First-principles data

Within GGA-PBE, a (010)-oriented VSi surface (No. 38) (film 7.5 angstroms in thickness) is found to have a work function of 4.1 eV. A nanosheet of HfVS4 (No. 10) (1-layer slab) was studied in LDA, where its work function equals 6.0 eV. a (110)-oriented Au2PbP2 surface (No. 63) (film 9.5 angstroms in thickness) was studied in GGA-PBE, where its work function equals 4.5 eV. Within optB86b-vdW, a (0001) slab of hematite (Fe2O3) (film 8.8 angstroms in thickness) (remark: doubtful) is found to have a work function of 4.2 eV. Experimentally, it has a work function of 5.4 eV (α, single crystal, (0001) face, polished and annealed). Within PBE+U+D3, a sheet of SnCuO2 (P4mm) (3 layers) is found to have a work function of 4.9 eV. The (10-10) surface of MnFeTe2 (P-3m1) (3.5 Å film) was studied in LDA, where its work function equals 4.8 eV. Within LDA, a nanosheet of TaSnS4 (No. 10) (1-layer slab) is found to have a work function of 5.8 eV. The (110) surface of WGe2 (I4/mmm) (11.7 Å film) was studied in GGA-PBE, where its work function equals 4.3 eV.